Calculated properties

We ran HSE on Sr2AuAg (P4/mmm) and found that its ΔHf is -0.44 eV/atom. We ran MACE-MPA-0 (machine-learned potential) on La2GeSi (Pmc21) and found that its ΔHf is -0.80 eV/atom. We ran LDA on MgCa2BaO (P4/mmm) and found that its ΔHf is -1.27 eV/atom. When Ti3HfSi2 (P-3m1) is calculated with RPA@r2SCAN (remark: doubtful: it includes the strain energy of another functional's geometry), the ΔHf is -0.54 eV/atom. We ran GGA-PBEsol on AlGa3N3As (Cm) and found that its ΔHf is -0.46 eV/atom. We ran r2SCAN+SOC on SnY3Mg2 (P-3m1) and found that its ΔHf is -0.40 eV/atom. We ran TM on PdPtTi2 (Cmmm) and found that its ΔHf is -0.69 eV/atom. When VW2HfC4 (P4/mmm) is calculated with GGA-PBEsol, the ΔHf is -0.29 eV/atom. We ran SevenNet-0 (machine-learned potential) on Be3CdSe2Te2 (C2) and found that its ΔHf is -0.53 eV/atom. We ran GGA-PBEsol on NbCaNO2 (P4mm) and found that its ΔHf is -2.33 eV/atom. When SnPb7S8 (P4/mmm) is calculated with PET-OMat-S (machine-learned potential), the ΔHf is -0.54 eV/atom. When PtSnTiSe6 (Cm) is calculated with optB86b-vdW (remark: doubtful: it includes the strain energy of another functional's geometry), the ΔHf is -0.59 eV/atom.